First-principles data

Compound & Symmetry & Theory & ΔHf [eV atom⁻¹] \\
\hline
HfCrN & P4/nmm, No. 129 & LDA & -1.41 \\